DFT results

Crystal & Space group & Case & Functional & Remark & Result \\
\hline
Mg$_{4}$RhNi & No. 97 & neutral Mg vacancy, periodic cell with 24 atoms & AM05 & - & density of states N(E) averaged over approximately E$_{F}$ ± 0.4 eV 0.498 states/eV per atom \\
NiAu$_{4}$Zn$_{3}$ & No. 123 & (110) face, 11.1 Å thin film & PBEsol & - & workfunction 4.94 eV \\
SrLaPt$_{2}$P$_{2}$ & No. 164 & neutral Sr on the La site, 24-atom simulation cell, with respect to the elemental phases & PET-OMat-S (machine-learned potential) & - & defect formation energy 1.07 eV \\
Mo$_{5}$S$_{6}$Se$_{4}$ & No. 8 & - & rVV10 & - & computed maximum bandgap in the neighbourhood of the Fermi energy 0.804 eV; computed HOMO-LUMO gap 0.804 eV \\
Yb3AgHg2Ge3 & Amm2 & - & PBEsol & - & volume per atom 21.0 Å³ per atom \\
Ti$_{4}$W$_{4}$C$_{5}$ & No. 160 & Hf dopant on a Ti site (3-fold site), 1/8 substitution & LDA & doubtful: it includes the strain energy of another functional's geometry & energy of substitution 0.19 eV \\
ScZr$_{2}$N$_{3}$ & No. 164 & (10$\bar{1}$0) face, 11.1 Å thin film & HSE06 & - & density of states N(E) averaged over approximately E$_{F}$ ± 0.2 eV 0.250 states/eV per atom \\
W$_{2}$TiMoSi$_{4}$ & No. 25 & neutral Ti vacancy (next to 6 Si, 2 Ti and 4 W), 32-atom simulation cell, with respect to the elemental phases & HSE06 & doubtful: it includes the strain energy of another functional's geometry & defect formation energy 2.21 eV \\
TaMnB$_{4}$ & No. 191 & neutral B vacancy, periodic cell with 48 atoms & HSE06 & doubtful & net μ$_{spin}$ per cell 1.456 Bohr magnetons \\
MnScBiFeO$_{6}$ & No. 146 & - & LAK & doubtful: it includes the strain energy of another functional's geometry & E$_{form}$ -2.16 eV/atom \\
WNiSi & No. 62 & (001) face, 10.4 Å thin film & r²SCAN & - & workfunction 4.58 eV \\
Zr$_{2}$Sn & No. 139 & (101) face, 13.8 Å thin film & r²SCAN & - & average nearest-neighbor distance 2.995 angstrom; film thickness (nucleus to nucleus) 11.97 angstrom; closest atom–atom distance 2.897 angstrom \\